Computed values

formula  case  theory  remark  result
regular C-C bond site near the 4H-SiC/SiO2 interface (polar (0001)/(000-1) faces, model 4)  1.1 Å into the 4H-SiC from interface 1, the Si face, (0001), of 4H-SiC against SiO2, total charge 0, reaction: C-C + H2O → C-OH + H-C  RPBE + transition-state theory with a kT/h prefactor  one path at one site in one model; not checked against measurements  log10 of the zero-point-corrected forward rate per second (at 125 °C) -30.4; log10 of the zero-point-corrected forward rate per second (at 400 °C) -12.5; log10 of the zero-point-corrected reverse rate per second (at 125 °C) -7.5; log10 of the zero-point-corrected reverse rate per second (at 400 °C) 1.1
non-defect Si–Si bond near the interface of Si(001) covered by Si4O5N2  1.0 Å into the Si from interface 1, total charge 0, reaction: Si-Si + HF → Si-F + H-Si  HISS + transition-state theory with a kT/h prefactor  one path at one site in one model; not checked against measurements  log10 of the zero-point-corrected forward rate per second (at 125 °C) -5.1; log10 of the zero-point-corrected forward rate per second (at 400 °C) 2.5; log10 of the zero-point-corrected reverse rate per second (at 125 °C) -13.0; log10 of the zero-point-corrected reverse rate per second (at 400 °C) -2.2
Si dangling bond (backed by one Ge, one O and one Si) near the interface of HfO2/SiO2 on Si0.75Ge0.25(001) strained to Si  0.6 Å into the Si0.75Ge0.25 from interface 1, the upper (001) face of Si0.75Ge0.25 against SiO2, total charge 0, reaction: among the atoms of Si-Cl + H2O, a step that breaks Si-Cl and O-H and forms Si-O, Hf-Cl and O-H  RPBE + transition-state theory with a kT/h prefactor  one path at one site in one model; a more direct path may be much lower; not checked against measurements  log10 of the zero-point-corrected forward rate per second (at 125 °C) -13.4; log10 of the zero-point-corrected forward rate per second (at 400 °C) -2.4; log10 of the zero-point-corrected reverse rate per second (at 125 °C) -39.8; log10 of the zero-point-corrected reverse rate per second (at 400 °C) -18.0
a Ge dangling bond (backed by three Ge) near the interface of GeO2 on Ge(001)  1.5 Å into the Ge from interface 2, total charge 0, reaction: Ge-H → bare Ge + H in a nearby bond  HSE06 + transition-state theory with a kT/h prefactor  one path at one site in one model; may include a change elsewhere in the stack; more than one step, with one saddle converged; not checked against measurements  log10 of the zero-point-corrected forward rate per second (at 125 °C) -9.1; log10 of the zero-point-corrected forward rate per second (at 400 °C) 0.1
O vacancy near the amorphous HfO2/amorphous In3GaZn2O8 interface  0.0 Å into the amorphous HfO2 from interface 2, total charge +1, reaction: H in the O vacancy → the vacancy + H on a nearby anion  HISS + transition-state theory with a kT/h prefactor  one path at one site in one model; the reactants have a lower arrangement; not checked against measurements  log10 of the zero-point-corrected forward rate per second (at 125 °C) -5.2; log10 of the zero-point-corrected forward rate per second (at 400 °C) 2.4
Si dangling-bond defect (nearest neighbors: two O, one Si) near the Si0.75Ge0.25(110)/SiO2 interface with the Si0.75Ge0.25 epitaxially strained to Si  1.4 Å into the amorphous SiO2 from interface 1, total charge 0, reaction: Si• + H2 → Si-H + H  HISS + transition-state theory with a kT/h prefactor  one path at one site in one model; the released atom ends up bonded, not free; the same calculation in HSE06 missed its lab check  log10 of the zero-point-corrected forward rate per second (at 125 °C) 3.8; log10 of the zero-point-corrected forward rate per second (at 400 °C) 7.7; log10 of the zero-point-corrected reverse rate per second (at 125 °C) 4.3; log10 of the zero-point-corrected reverse rate per second (at 400 °C) 8.1
Si3≡C• dangling bond near the Al2O3/4H-SiC(0001) interface  1.0 Å into the 4H-SiC from interface 2, the C face, (000-1), of 4H-SiC against Al2O3, total charge +1, reaction: C-H → bare C + H in a nearby bond  HISS + transition-state theory with a kT/h prefactor  one path at one site in one model; the same calculation in HSE06 missed its lab check  log10 of the zero-point-corrected forward rate per second (at 125 °C) -20.7; log10 of the zero-point-corrected forward rate per second (at 400 °C) -6.8
regular Ga-O bond near the a-Al2O3/a-InGaZn4O7 interface  0.3 Å into the amorphous InGaZn4O7 from interface 1, total charge 0, reaction: Ga-O + H2 → Ga-H + H-O  HISS + transition-state theory with a kT/h prefactor  one path at one site in one model; an end point may not be fully relaxed; not checked against measurements  log10 of the zero-point-corrected forward rate per second (at 125 °C) -1.2; log10 of the zero-point-corrected forward rate per second (at 400 °C) 4.8
O vacancy near the amorphous Al2O3/amorphous InGaZnO4 interface  0.2 Å into the amorphous InGaZnO4 from interface 1, total charge +1, reaction: H in the O vacancy → the vacancy + H on a nearby anion  r2SCAN + transition-state theory with a kT/h prefactor  one path at one site in one model; not checked against measurements  log10 of the zero-point-corrected forward rate per second (at 125 °C) -6.7; log10 of the zero-point-corrected forward rate per second (at 400 °C) 1.5
a Si dangling bond (backed by three Si) near the interface of Al2O3 on Si(001)  0.5 Å into the Si from interface 2, the lower (001) face of Si against Al2O3, total charge 0, reaction: Si-H → bare Si + H in a nearby bond  HSE06 + transition-state theory with a kT/h prefactor  one path at one site in one model; this method missed its lab check  log10 of the zero-point-corrected forward rate per second (at 125 °C) -17.2; log10 of the zero-point-corrected forward rate per second (at 400 °C) -4.7; log10 of the zero-point-corrected reverse rate per second (at 125 °C) 4.3; log10 of the zero-point-corrected reverse rate per second (at 400 °C) 8.1
near-interface V_N, Si3N4 on the polar faces of GaN  5.1 Å into the amorphous Si3N4 from interface 1, the Ga face, (0001), of GaN against Si3N4, total charge +1, reaction: among the atoms of the N vacancy + H2, a step that breaks Si-N, Si-N and H-H and forms H-Si, N-Si, Si-H, Si-H and Si-N  HSE06 + transition-state theory with a kT/h prefactor  one path at one site in one model; a more direct path may be much lower; not checked against measurements  log10 of the zero-point-corrected forward rate per second (at 125 °C) 6.7; log10 of the zero-point-corrected forward rate per second (at 400 °C) 9.5
a regular Hf-O bond near the interface of orthorhombic Hf0.5Zr0.5O2(100) on amorphous SiO2  0.2 Å into the orthorhombic Hf0.5Zr0.5O2 from interface 1, total charge 0, reaction: Hf-O + H2 → Hf-H + H-O  r2SCAN + transition-state theory with a kT/h prefactor  one path at one site in one model; not checked against measurements  log10 of the zero-point-corrected forward rate per second (at 125 °C) -19.3; log10 of the zero-point-corrected forward rate per second (at 400 °C) -5.9; log10 of the zero-point-corrected reverse rate per second (at 125 °C) -10.5; log10 of the zero-point-corrected reverse rate per second (at 400 °C) -0.7
a regular Al-O bond near the interface of amorphous Al2O3 on amorphous SiO2  0.6 Å into the amorphous Al2O3 from interface 1, total charge 0, reaction: Al-O + H2O → Al-OH + H-O  r2SCAN + transition-state theory with a kT/h prefactor  one path at one site in one model; the bonds that change differ from those named; an end point may not be fully relaxed; more than one step, with one saddle converged; not checked against measurements  log10 of the zero-point-corrected forward rate per second (at 125 °C) -1.1; log10 of the zero-point-corrected forward rate per second (at 400 °C) 4.8
near-interface Ga dangling bond with three N back-bonds at SiO2 on both polar faces of GaN  0.7 Å into the GaN from interface 1, the Ga face, (0001), of GaN against SiO2, total charge 0, reaction: Ga• + H2O → Ga-OH + H  RPBE + transition-state theory with a kT/h prefactor  one path at one site in one model; the released atom ends up bonded, not free; more than one step, with one saddle converged; not checked against measurements  log10 of the zero-point-corrected forward rate per second (at 125 °C) -5.0; log10 of the zero-point-corrected forward rate per second (at 400 °C) 2.6
O vacancy in the interface region of SiO2 on Si(001), model 2  1.4 Å into the Si from interface 1, total charge 0, reaction: Si-Si + NH3 → Si-NH2 + H-Si  HISS + transition-state theory with a kT/h prefactor  one path at one site in one model; the bonds that change differ from those named; may include a change elsewhere in the stack; not checked against measurements  log10 of the zero-point-corrected forward rate per second (at 125 °C) -2.2; log10 of the zero-point-corrected forward rate per second (at 400 °C) 4.2; log10 of the zero-point-corrected reverse rate per second (at 125 °C) 1.6; log10 of the zero-point-corrected reverse rate per second (at 400 °C) 6.4
a Si dangling bond (backed by two N and one O) near the interface of SiO2 on Si3N4  0.7 Å into the amorphous Si3N4 from interface 2, total charge 0, reaction: Si-H → bare Si + H on a nearby anion  RPBE + transition-state theory with a kT/h prefactor  one path at one site in one model; more than one step, with one saddle converged; not checked against measurements  log10 of the zero-point-corrected forward rate per second (at 125 °C) -11.8; log10 of the zero-point-corrected forward rate per second (at 400 °C) -1.5; log10 of the zero-point-corrected reverse rate per second (at 125 °C) -6.4; log10 of the zero-point-corrected reverse rate per second (at 400 °C) 1.7
Si dangling bond back-bonded to two N and one O near the Si2N2O/Si(001) interface  3.4 Å into the amorphous Si2N2O from interface 2, total charge 0, reaction: Si-H + HF → Si-F + H2  RPBE + transition-state theory with a kT/h prefactor  one path at one site in one model; the reactants have a lower arrangement; not checked against measurements  log10 of the zero-point-corrected forward rate per second (at 125 °C) -3.1; log10 of the zero-point-corrected forward rate per second (at 400 °C) 3.7
Ge DB (Ge_2Si back-bonded) near SiO2/relaxed Si0.25Ge0.75(001)  0.5 Å into the Si0.25Ge0.75 from interface 2, total charge 0, reaction: Ge• + H2O → Ge-OH + H  HSE06 + transition-state theory with a kT/h prefactor  one path at one site in one model; the released atom ends up bonded, not free; not checked against measurements  log10 of the zero-point-corrected forward rate per second (at 125 °C) -3.5; log10 of the zero-point-corrected forward rate per second (at 400 °C) 3.4; log10 of the zero-point-corrected reverse rate per second (at 125 °C) 4.0; log10 of the zero-point-corrected reverse rate per second (at 400 °C) 7.9
an O vacancy near the interface of amorphous HfO2 on amorphous InGaZnO4  1.5 Å into the amorphous HfO2 from interface 2, total charge +1, reaction: H in the O vacancy → the vacancy + H on a nearby anion  r2SCAN + transition-state theory with a kT/h prefactor  one path at one site in one model; not checked against measurements  log10 of the zero-point-corrected forward rate per second (at 125 °C) 0.9; log10 of the zero-point-corrected forward rate per second (at 400 °C) 6.0; log10 of the zero-point-corrected reverse rate per second (at 125 °C) 5.2; log10 of the zero-point-corrected reverse rate per second (at 400 °C) 8.6
Si dangling bond back-bonded to two Si and one O near the interface of the HfO2/SiO2/Si(001) stack  0.6 Å into the Si from interface 1, the upper (001) face of Si against SiO2, total charge 0, reaction: Si-H + HF → Si-F + H2  HSE06 + transition-state theory with a kT/h prefactor  one path at one site in one model; not checked against measurements  log10 of the zero-point-corrected forward rate per second (at 125 °C) 4.0; log10 of the zero-point-corrected forward rate per second (at 400 °C) 7.8; log10 of the zero-point-corrected reverse rate per second (at 125 °C) -21.4; log10 of the zero-point-corrected reverse rate per second (at 400 °C) -7.1
regular Si-O bond near the a-HfO2/a-SiO2 interface  1.3 Å into the amorphous SiO2 from interface 1, total charge 0, reaction: Si-O + H2 → Si-H + H-O  r2SCAN + transition-state theory with a kT/h prefactor  one path at one site in one model; not checked against measurements  log10 of the zero-point-corrected forward rate per second (at 125 °C) -38.4; log10 of the zero-point-corrected forward rate per second (at 400 °C) -17.2
a regular O atom near the interface of amorphous Al2O3 on bixbyite In2O3(001)  1.9 Å into the amorphous Al2O3 from interface 2, total charge +1, reaction: O-H → H on another O, sought towards the channel's middle  HISS + transition-state theory with a kT/h prefactor  one path at one site in one model; not checked against measurements  log10 of the zero-point-corrected forward rate per second (at 125 °C) 9.2; log10 of the zero-point-corrected forward rate per second (at 400 °C) 10.9; log10 of the zero-point-corrected reverse rate per second (at 125 °C) 3.3; log10 of the zero-point-corrected reverse rate per second (at 400 °C) 7.5
N-Ga2Al dangling bond near the polar Al0.25Ga0.75N/Si3N4 interfaces  0.9 Å into the Al0.25Ga0.75N from interface 2, the N face, (000-1), of Al0.25Ga0.75N against Si3N4, total charge 0, reaction: N• + H2 → N-H + H  HISS + transition-state theory with a kT/h prefactor  one path at one site in one model; the released atom ends up bonded, not free; an end point may not be fully relaxed; more than one step, with one saddle converged; not checked against measurements  log10 of the zero-point-corrected forward rate per second (at 125 °C) 9.5; log10 of the zero-point-corrected forward rate per second (at 400 °C) 11.1
an O vacancy near the interface of amorphous Al2O3 on amorphous InGa3Zn2O8  0.3 Å into the amorphous InGa3Zn2O8 from interface 1, total charge 0, reaction: the O vacancy + H2 → 2 H on its cations  RPBE + transition-state theory with a kT/h prefactor  one path at one site in one model; not checked against measurements  log10 of the zero-point-corrected forward rate per second (at 125 °C) -3.2; log10 of the zero-point-corrected forward rate per second (at 400 °C) 3.6
O-vacancy defect near the interface between Al2O3 and Al0.25Ga0.75N(0001)  4.8 Å into the amorphous Al2O3 from interface 1, the Ga face, (0001), of Al0.25Ga0.75N against Al2O3, total charge +1, reaction: H in the O vacancy → the vacancy + H on a nearby anion  HISS + transition-state theory with a kT/h prefactor  one path at one site in one model; not checked against measurements  log10 of the zero-point-corrected forward rate per second (at 125 °C) -20.5; log10 of the zero-point-corrected forward rate per second (at 400 °C) -6.6; log10 of the zero-point-corrected reverse rate per second (at 125 °C) 4.8; log10 of the zero-point-corrected reverse rate per second (at 400 °C) 8.4
arsenic dangling bond with two Ga back-bond neighbors near the interface between Al2O3 and As-terminated GaAs(001)  0.7 Å into the GaAs from interface 1, the upper As-terminated (001) face of GaAs against Al2O3, total charge 0, reaction: As• + H2 → As-H + H  RPBE + transition-state theory with a kT/h prefactor  one path at one site in one model; a route with other bond changes is lower; the released atom ends up bonded, not free; not checked against measurements  log10 of the zero-point-corrected forward rate per second (at 125 °C) 8.2; log10 of the zero-point-corrected forward rate per second (at 400 °C) 10.4
regular Zn-O bond near the a-SiO2/a-InGaZnO4 interface  0.6 Å into the amorphous SiO2 from interface 1, total charge 0, reaction: Zn-O + HF → Zn-F + H-O  HSE06 + transition-state theory with a kT/h prefactor  one path at one site in one model; an end point may not be fully relaxed; not checked against measurements  log10 of the zero-point-corrected forward rate per second (at 125 °C) -3.3; log10 of the zero-point-corrected forward rate per second (at 400 °C) 3.5
Si dangling bond (backed by one Ge, one O and one Si) near the interface of HfO2/SiO2 on Si0.5Ge0.5(001) strained to Si  0.7 Å into the Si0.5Ge0.5 from interface 1, the upper (001) face of Si0.5Ge0.5 against SiO2, total charge 0, reaction: Si• + HF → Si-F + H  LC-ωPBE + transition-state theory with a kT/h prefactor  one path at one site in one model; the released atom ends up bonded, not free; an end point may not be fully relaxed; not checked against measurements  log10 of the zero-point-corrected forward rate per second (at 125 °C) -4.3; log10 of the zero-point-corrected forward rate per second (at 400 °C) 3.0; log10 of the zero-point-corrected reverse rate per second (at 125 °C) -14.3; log10 of the zero-point-corrected reverse rate per second (at 400 °C) -2.9
O-vacancy defect near the interface between Al2O3 and GaN(0001)  1.1 Å into the amorphous Al2O3 from interface 1, the Ga face, (0001), of GaN against Al2O3, total charge 0, reaction: the O vacancy + H2 → 2 H on its cations  r2SCAN+rVV10 + transition-state theory with a kT/h prefactor  one path at one site in one model; not checked against measurements  log10 of the zero-point-corrected forward rate per second (at 125 °C) 7.9; log10 of the zero-point-corrected forward rate per second (at 400 °C) 10.2; log10 of the zero-point-corrected reverse rate per second (at 125 °C) -9.6; log10 of the zero-point-corrected reverse rate per second (at 400 °C) -0.1